{"formula": "Nb/1T-SnS2 monolayer with one upper-face S monovacancy (one Nb atom, no substrate)", "xc": "HSE06+rVV10 on r²SCAN+rVV10 geometries", "remark": "the same calculation in r2SCAN+rVV10 missed its lab check", "binding energy (at its deepest site, against the free atom, positive if bound) [eV]": 8.14, "energy relative to an adatom on the pristine sheet (at its deepest site) [eV]": -2.77}
{"formula": "Ni2Al3", "sg": "P-3m1", "case": "Br hopping between interstitial positions, at rest Br takes a site of Ni and pushes that atom out, at the highest saddle for diffusion in three dimensions, Br next to 5 Ni and 4 Al, host Al/Ni displaced off the lattice sites", "xc": "DFT (r2SCAN)", "shortest Br-Ni distance [Å]": 2.35, "shortest Br-Al distance [Å]": 2.65, "distance of Br from the nearest ideal Al site (a vacated one) [Å]": 0.54, "distance of Br from the nearest vacated Ni site [Å]": 2.5}
{"formula": "DB_Si (back-bonded to 1 Ge + 1 O + 1 Si) in the near-interface region of SiO2/Si0.5Ge0.5(001) with Si0.5Ge0.5 strained in plane to Si", "case": "0.7 Å into the Si0.5Ge0.5 from interface 2, total charge 0, reaction: Si-H + HF → Si-F + H2", "xc": "r²SCAN + transition-state theory with a kT/h prefactor", "remark": "one path at one site in one model; not checked against measurements", "log10 of the zero-point-corrected forward rate per second (at 125 °C)": -0.8, "log10 of the zero-point-corrected forward rate per second (at 400 °C)": 5.0}
{"formula": "α-cristobalite SiO2(101) surface with 4.9 single silanol groups per nm²", "case": "band of the torsion of OH bonded to Hf (one mode per cell) at the reacting site after the step O-Hf(OMe)3* + H2O → O-Hf(OH)(OMe)2* + MeOH (earlier: Hf(OMe)4 monomer binds at O-H and loses OMe as MeOH), 1.6 nm² cell", "xc": "DFT (PBEsol)", "remark": "not checked against measurements; the product may have lower forms; less sure, as it couples to atoms that were held", "infrared intensity (per cell, field normal to the surface) [km/mol]": 15}
{"formula": "Ni3Si", "sg": "Pm-3m", "case": "Ag migration by the vacancy mechanism, on Ni's site, paired with a vacancy of Ni", "xc": "RPBE on r²SCAN geometries", "remark": "not checked against measurements; an upper bound; activation energies built on it missed their lab check", "migration barrier (in all three dimensions) [eV]": 1.09, "top of the highest hop in which the guest moves (above the lowest guest-vacancy pair) [eV]": 0.38}
{"formula": "solid Pd(C9H5F5NO)2 (C9H5F5NO has SMILES [O-]C(=Cc1ccccn1)C(F)(F)C(F)(F)F)", "case": "molecular crystal, space group P21/c, 2 formula units per primitive cell", "xc": "r²SCAN+rVV10//rev-vdW-DF2", "remark": "the same calculation in rev-vdW-DF2 missed its lab check on differences between like compounds; melting and decomposition are ignored", "log10 of the vapor pressure in Pa (25 °C)": -11.5, "log10 of the vapor pressure in Pa (150 °C)": -2.6, "log10 of the vapor pressure in Pa (200 °C)": -0.3, "log10 of the vapor pressure in Pa (250 °C)": 1.5, "sublimation temperature at a vapor pressure of 1 Torr [K]": 545}
{"formula": "reaction AlH(CH3)2* → AlH(CH3)* + CH3* on Al/Co-terminated CoAl(110) precovered with 6.6 Cl per nm²", "case": "0.91 nm² cell", "xc": "harmonic transition-state theory on r²SCAN+rVV10//rev-vdW-DF2", "remark": "the same calculation in rev-vdW-DF2 missed its lab check on clean surfaces' barriers; the barrier may be too high, as the path starts above the reactants' lowest state; the slab's lower magnetic state isn't used; further bonds break past the saddle", "log10 of the forward rate constant in s⁻¹ (200 °C)": 8.0, "log10 of the forward rate constant in s⁻¹ (300 °C)": 8.6, "log10 of the forward rate constant in s⁻¹ (400 °C)": 9.1, "log10 of the reaction probability per collision from the gas (300 °C, if the layer doesn't block it)": 0.0}
{"formula": "aluminum diffusion along the CSL heterointerface of Ru(0001) and N-terminated TiN(111)", "case": "matched at 16:13 surface cells, rotated by 13.9°, TiN strained by 0.3% and 0.3%", "xc": "DFT (r2SCAN)", "remark": "this method missed its lab check; an idealized interface", "migration barrier of the pair of substitutional Al and a vacancy on Ru sites (along [2-1-10]) [eV]": 2.36, "migration barrier of the pair of substitutional Al and a vacancy on Ru sites (along [01-10]) [eV]": 2.36}
{"formula": "adsorbate-free Ir (111) facet", "case": "C atom (in C7H9; bonded to H and 2 C, and to Ir of the surface; C-C 1.49 to 1.50 Å, C-surface Ir 2.12 Å) of the adsorbed product of the step Ru(EtCp)2 → Ru(EtCp)* + EtCp*, coverage 0.98 per nm²", "xc": "r²SCAN on r²SCAN+rVV10 geometries", "remark": "the product may have lower forms", "Bader charge of C (ground state) [e]": -0.05, "Bader charge of C (with the core hole, counting its charge) [e]": -1.04, "adsorbate's gain of Bader electrons with the core hole (which overstates the charge transfer)": 0.92}
{"formula": "partially F-terminated AlN(0001) (three F to every four top Al atoms)", "case": "surface Al atom (bonded to 3 N and F; 1.8 Å below the adsorbate-free surface's top heavy atom) beside intact adsorbed InMe3, coverage 1.00 per nm²", "xc": "r²SCAN ΔSCF on r²SCAN+rVV10 geometries", "remark": "its lab check passed, but had no case like this; the slab has an unscreened polarization field; partly dissociated, with a bond stretched by over 18%; at best metastable, as a reacted form is lower; a bond of the surface opens", "final-state (screening) part of the Al 2p3/2 shift (relative to the substrate's own line) [eV]": 0.27}
{"formula": "MoSi2", "sg": "I4/mmm", "case": "Fe hopping between interstitial positions", "xc": "DFT (r2SCAN)", "remark": "not checked against measurements; may not be converged with the cell's size", "solution energy at the highest saddle (against bulk Fe) [eV]": 6.45}
{"formula": "In-Zn-O in the amorphous phase (In:Zn at. ratio 1:3)", "case": "Zn atom (neighbours O at 1.99, 2.00 and 2.02 Å; H at 1.55 Å; nearest metal Zn at 2.93 Å; 1.55 Å from the defect) at interstitial H (charge -1; as H on metal; nearest metals Zn at 1.5 Å, Zn at 1.8 Å, Zn at 2.1 Å, Zn at 2.7 Å and Zn at 3.1 Å)", "xc": "HSE06 ΔSCF on r²SCAN geometries", "remark": "not checked against measurements; a learned potential made the glass; usually not the lowest form at this charge; without the cell's charged background, about 0.2 eV higher per unit of positive charge", "core-level Zn 2p binding-energy shift (relative to its element's mean in the defect-free film) [eV]": -0.12}
{"formula": "near-interface In_Hf in an a-HfO2/a-InGaZnO4 stack", "case": "0.4 Å into the amorphous HfO2 from interface 1, at a site bonded to 6 O", "xc": "HISS", "remark": "one site in one model; a metastable level in HSE06; includes a wider rearrangement of the stack; involves a charge at which the stack's own anions bond to each other; not converged with the cell's size; the same calculation in HSE06 missed its lab check", "transition level above valence band of amorphous InGaZnO4 (+1/0) [eV]": 2.61}
{"formula": "amorphous In-Zn oxide (In:Zn = 2:1)", "case": "Zn atom (bonded to 4 O; 3.64 Å from the defect) at interstitial H (charge -1; as a hydroxyl; nearest metals Zn at 2.4 Å, In at 2.8 Å, In at 2.9 Å, In at 3.0 Å and In at 3.1 Å)", "xc": "LAK on r²SCAN geometries", "remark": "such values missed their lab check; a learned potential made the glass; metals trap two of the electrons, and in HSE06 such forms are almost never as stable as charge +1; the sign means little, as η is near 1", "quadrupole coupling C_Q of ⁶⁷Zn [MHz]": -22.4}
{"formula": "Ga3AlP4", "sg": "P-43m", "case": "Sn substituting for Ga (Sn_Ga), an ordered alloy", "xc": "hybrid DFT (HSE06)", "remark": "a less sure level; may be too deep; this method missed its lab check", "transition level above valence band (+1/0) [eV]": 2.14, "transition level below conduction band (+1/0) [eV]": 0.15}
{"formula": "thermal ALD of Pt on Pt(111) using Pt(CH2CHCH2)2 and CH3CH(CH3)OH", "case": "doses: 10 Pa for 2 s then 100 Pa for 10 s, with 5 s purges", "xc": "a mean-field microkinetic model on RPBE//rev-vdW-DF2 (worse than guessing on published processes)", "remark": "this model missed its lab check; the precursor already loosens a ligand as it lands; the model has no sink for the precursor's carbon, so any that stays limits growth; unlimited, CVD-like growth from an endless supply of gas, with solid C favoured", "net Pt growth per cycle (200 °C) [atoms/nm²]": 0.28, "net Pt growth per cycle (300 °C) [atoms/nm²]": 5.4, "net Pt growth per cycle (400 °C) [atoms/nm²]": 5.3}